First-principles data

Formula  Symmetry  Case  Method  Remark  Result
gas-phase reaction RuCpEt(CO)2 + HF → RuEtF(CO)2 + CpH  -  -  ωB97M(2)//PBE0-D3(BJ)  not checked against measurements  reaction enthalpy at 298 K 183.2 kJ/mol
the gas-phase ion-pair formation e⁻ + NiH → Ni⁺ + H⁻ + e⁻  -  -  B2GP-PLYP-D3(BJ)//ωB97X-D3(BJ)  not checked against measurements; the double hybrid and the other functionals disagree; spin-contaminated  thermochemical threshold energy at 0 K 9.08 eV
the reaction CH3N(CH3)CH2C(CH3)(O)O* → CH3N(CH2)CH2C(CH3)(O)O* + H* on Cu(111)  -  -  r2SCAN+rVV10//rev-vdW-DF2  not checked against measurements  reaction energy (each species adsorbed separately) 0.61 eV
amorphous SiO2 with 4.1 OH per nm²  -  reaction O-H* + SiMe3Cl → O-SiMe3* + HCl (SiMe3Cl = chlorotrimethylsilane), 1.45 nm² cell  rev-vdW-DF2//r2SCAN+rVV10  r2SCAN+rVV10 missed its lab check on barriers; one patch of a glass that a learned potential made; the slab has a lower form  activation barrier (from the adsorbed state) 1.41 eV; transition-state energy (relative to the separated reactants) 0.59 eV
a-InGaZnO (In:Ga:Zn = 4:2:3)  -  In atom (bonded to 5 O at 2.01 to 2.21 Å), defect-free, melt-quenched sample 3  LAK on r2SCAN geometries  such values missed their lab check, which had only other elements; a learned potential made the glass  quadrupole coupling C_Q of ¹¹⁵In -152 MHz
splitting of surface-bound SiBr into adsorbed bromine and silicon atoms on W(110)  -  -  optB88-vdW//rev-vdW-DF2  not checked against measurements  reaction energy (each species adsorbed separately) -0.82 eV
the gas-phase dissociation Hf(CF3)Cl3 → Hf(CF3)Cl2 + Cl  -  -  ωB97M-V//ωB97X-D3(BJ)  not checked against measurements  bond dissociation energy at 0 K 5.41 eV
F-terminated β-Ga2O3(010) (11.6 F/nm²)  -  ligand transfer F* + Al(CH3)3 → CH3* + AlF(CH3)2, which hands CH3 to a top Ga atom (originally bonded to 3 F and 2 O), 1.37 nm² surface cell  HSE06-D3(BJ)//r2SCAN+rVV10  not checked against measurements; the surface is metastable, as it has a lower form  reaction energy (from the separated reactants to the separated products) -1.35 eV; reaction energy (from the separated reactants to the adsorbed products, before desorption) -2.89 eV; desorption energy of the gaseous product 1.54 eV
a-InGaZnO (In:Ga:Zn = 2:1:1)  -  In atom (with a share of the trapped electrons; neighbours O at 2.08, 2.09 and 2.17 Å; nearest metal Zn at 2.86 Å; 1.47 Å from the defect) at an O vacancy (charge 0; the missing O was bonded to 1 In, 1 Ga and 2 Zn; nearest metals In at 1.5 Å, Ga at 1.8 Å, Zn at 1.8 Å, Zn at 2.8 Å and Ga at 3.7 Å)  HSE06 ΔSCF on r2SCAN geometries  not checked against measurements; a learned potential made the glass  core-level In 3d binding-energy shift (relative to its element's mean in the defect-free film) -0.36 eV
gaseous W(NMe2)  -  name: (dimethylamido)tungsten  ωB97M-V//ωB97X-D3(BJ)  not checked against measurements  vertical ionization energy 6.58 eV; adiabatic ionization energy 6.56 eV; vertical electron affinity 0.20 eV; adiabatic electron affinity 0.42 eV; anion vertical detachment energy 0.62 eV
the product complex of the gas-phase ligand exchange Rh(C2H4)2(acac) + Al(CH3)3 → Rh(C2H4)2(CH3) + Al(acac)(CH3)2  -  singlet; acac: acetylacetonate  r2SCAN-D4//ωB97X-D3(BJ)  not checked against measurements  enthalpy at 298 K relative to the separated reactants -148.9 kJ/mol
InMe3 adsorbed on bare Pd(111)  -  coverage 0.95 per nm², reacted: split into InCH3 (on Pd) and 2 × CH3 (on Pd), 2 In-C bonds opened  r2SCAN+rVV10  this method missed its lab check  reactive adsorption energy from the gas (negative if exothermic) -3.53 eV
H-terminated Si(100)-(2×1), one H per dimer atom  -  etch step (*Ge)2(*GeH)SiH + H(g) → (*Ge)2SiH2 + *GeH• (H• breaking the Si-Ge dimer bond, from the Si side; Ge in place of three of the site's Si neighbours), 1.18 nm² surface cell  r2SCAN+rVV10  this method missed its lab check on barriers; no saddle was found; semilocal DFT tends to lower or remove radicals' barriers  activation barrier (from the start of the path) 0.00 eV
TiAl3  I4/mmm  vacancy-mediated Al self-diffusion, self-diffusion, X-rich limits taken at the pure elements or where vacancies form spontaneously, without other compounds of the system  RPBE on r2SCAN geometries  the same calculation in r2SCAN missed its lab check; an upper bound; diffusion in real samples may be far faster  activation energy of diffusion with equilibrium vacancies (Ti-rich) 2.54 eV; activation energy of diffusion with equilibrium vacancies (Al-rich) 3.06 eV
gaseous Ti(NEt2)  -  name: (diethylamido)titanium  CCSD(T)//ωB97X-D3(BJ)  not checked against measurements; a ground state's spin is unsure  adiabatic ionization energy (the cation is rearranged) 5.53 eV; vertical electron affinity 0.64 eV; adiabatic electron affinity 0.83 eV
the gas-phase dissociative ionization e⁻ + GeH3I → GeH2I⁺ + H + 2 e⁻  -  -  r2SCAN-D4//ωB97X-D3(BJ)  not checked against measurements  thermochemical threshold energy at 0 K 11.10 eV
O interstitial defect in a low-density amorphous InGaZnO4 network (5.24 g cm⁻³)  -  site with a peroxide configuration at q = 0, one O bonded to two In (2.14, 2.15 Å), the other to Zn (2.04 Å) and In (2.28 Å)  HSE06  a learned potential made the glass; not checked against measurements, and a related check on crystals missed; a single hole may be bound too weakly; one site in one model; includes a lasting rearrangement of the glass  transition level below conduction band (-1/-2) 1.67 eV; transition level above valence band (-1/-2) 0.80 eV
HfCp2Cl2 adsorbed on bare Mo(110)  -  associative (non-dissociative) adsorption at 0.89 nm⁻²  rev-vdW-DF2  at best metastable, as a reacted form is lower in r2SCAN+rVV10  shortest bond from adsorbate Cl to surface Mo 2.51 Å
4H-SiC  P63mc  Cl migration by the interstitial mechanism, path: the lowest for long-range travel within one plane, charge +1  HSE06  not checked against measurements  migration barrier 2.12 eV; migration volume (positive if pressure raises the barrier) 1.9 Å³; slope of the migration barrier with tensile biaxial strain in the (001) plane -338 meV/%; slope of the migration barrier with tensile strain under uniaxial stress along [100] (minimum over orientations) -199 meV/%; slope of the migration barrier with tensile strain under uniaxial stress along [100] (maximum over orientations) -4 meV/%
sandwich of non-crystalline Ta2O5 between TiN(001) slabs (oxygen content raised by 5.2 atoms per nm²)  -  mean line of the regular N atoms inside the electrode in a stack  r2SCAN ΔSCF  one small model of the interface  core-level N 1s binding energy (from the Fermi level, calibrated to one measured line) 397.26 eV
decomposition CH3C(CH2)NH2* → CH2C(CH2)NH2* + H* over Ni-terminated δ-Ni2Si(100), indexed with b < a < c  -  -  harmonic transition-state theory on RPBE//rev-vdW-DF2  -  log10 of the forward rate constant in s⁻¹ (200 °C) 5.0; log10 of the forward rate constant in s⁻¹ (300 °C) 6.5; log10 of the forward rate constant in s⁻¹ (400 °C) 7.5; log10 of the backward rate constant in s⁻¹ (300 °C, per site at unit coverages) 8.2; log10 of the reaction probability per collision from the gas (300 °C) -5.2
interstitial H near the SiO2/Si0.75Ge0.25(001) interface, with the Si0.75Ge0.25 strained to Si  -  d = 2.0 Å from interface 2 into a-SiO2, bonding: 1 O (q = +1), 1 H (q = -1)  TASK  one site in one model; shallow levels aren't counted; the defect moves or rebonds away from this site; its depth differs with its charge  stable charge with the Fermi level at the VBM of Si0.75Ge0.25 1 e; stable charge with the Fermi level at the CBM of Si0.75Ge0.25 -1 e
reaction Mo(N(CH3)2)2(NH)* + H* → Mo(N(CH3)2)(NH)* + HN(CH3)2* on Mo/N-terminated β-Mo2N(001)  -  -  r2SCAN+rVV10//rev-vdW-DF2  the same calculation in rev-vdW-DF2 missed its lab check; the saddle is only one stage's, and another may be higher; DFT didn't follow the whole path  activation barrier from the separately adsorbed reactants 1.89 eV
o-ZrO2 (Pca2₁, polar)  -  (001) film, ε_biax = +2%, homogeneous ferroelectric switching with a tetragonal intermediate structure  r2SCAN+rVV10  -  volume per cation site (at the transition state) 34.98 Å³; computed band gap (at the transition state) 4.67 eV